Simulation summary

PBE0 predicts that monoclinic ordered Hf₀.₅Ti₀.₅SnS₄ in No. 12 (remark: doubtful: it includes the strain energy of another functional's geometry) has a mixing energy relative to TiSnS₄ and HfSnS₄ in the Imma structure of 2.493 meV atom⁻¹.